HgZnCd₂Be₂S₆ in Cm, no. 8 ([100], [010] shear strain component = +2.25%) was studied in r2SCAN meta-GGA, where its average nearest-neighbor distance equals 2.279 angstrom, its shortest center-to-vertex distance in the Cd coordination polyhedron equals 2.475 angstrom and its largest Cd–ligand distance in the first coordination shell equals 2.536 angstrom.
Within r2SCAN meta-GGA, ordered Si₀.₅Sn₀.₅ in Pmma, no. 51 (under biaxial strain of +3.6% in the (001) plane, other dimensions fixed) is found to have an average nearest-neighbor distance of 2.587 angstrom, a shortest center-to-vertex distance in the Si coordination polyhedron of 2.512 angstrom and a largest Si–ligand distance in the first coordination shell of 2.662 angstrom.